r2SCAN+rVV10 predicts that Fe/AlN(101̄0) (single adatom, bare surface) has a shortest distance to an N atom at the transition state of the lowest-barrier hop of 2.09 Å, an adatom height at the transition state of the easiest hop, relative to the clean surface's outermost atom of 1.50 Å, a QTAIM (Bader) charge at the saddle point of the lowest-barrier hop of 0.07 e and a size of the adatom's Hirshfeld spin moment at the activated state of the easiest hop of 3.78 μ_B.

r2SCAN+rVV10 predicts that Pb/GaN(101̄0) (single adatom, bare surface) has a d(ad–N), shortest, most stable site of 2.30 Å, an adatom height at the lowest-energy site, relative to the outermost atom of the clean surface of 2.03 Å, a q_Bader at the most stable adsorption site of 0.59 e and an abs(μ_spin) on the adatom (Hirshfeld, lowest site) of 0.00 μ_B.